| compound | space group | case | method | separation of the ruthenium–silicon neighbours most extended by the load when sheared to 0% strain [angstrom] | separation of the ruthenium–silicon neighbours most extended by the load when sheared to 1.4% strain [angstrom] | separation of the ruthenium–silicon neighbours most extended by the load when sheared to 3.5% strain [angstrom] | separation of the ruthenium–silicon neighbours most extended by the load when sheared to 7% strain [angstrom] | separation of the ruthenium–silicon neighbours most extended by the load when sheared to 10.5% strain [angstrom] |
|---|---|---|---|---|---|---|---|---|
| RuSi | Pm-3m | shear plane (110), shear direction [1-11], remaining stresses zero | r²SCAN | 2.523 | 2.540 | 2.565 | 2.610 | 2.663 |